First-principles data

SiC in No. 186, Sc on Si's site at the C core of the basal 90° Shockley partial, 4H polytype, Burgers vector 1/3⟨1-100⟩, line along ⟨11-20⟩, glide plane (0001), core structure: glide set, with the double-period reconstruction, one defect per 12.3 Å of line / dielectric-dependent r²SCAN hybrid on r²SCAN geometries (remark: the same calculation in r2SCAN missed its lab check in Si) / binding energy to the dislocation in charge state -1 (positive = attractive) 1.25 eV